{"compound": "a single B adatom on bare NiSi(010), in the setting Pnma, whose b is the shortest axis", "method": "r²SCAN+rVV10", "remark": "the thin slab distorts; the surface is metastable, as it has a lower form", "distance to the nearest Ni atom (at the easiest hop's saddle) [Å]": 1.89, "height above the clean surface's outermost atom (at the easiest hop's saddle) [Å]": 0.17, "Bader charge (at the easiest hop's saddle) [e]": -0.88, "magnitude of its Hirshfeld spin moment (at the easiest hop's saddle) [μB]": 0.00}
{"compound": "one adsorbed In atom on an Ni(111) substrate", "method": "RPBE", "distance to the nearest Ni atom (at the easiest hop's saddle) [Å]": 2.64, "height above the clean surface's outermost atom (at the easiest hop's saddle) [Å]": 2.30, "Bader charge (at the easiest hop's saddle) [e]": 0.41, "magnitude of its Hirshfeld spin moment (at the easiest hop's saddle) [μB]": 0.12}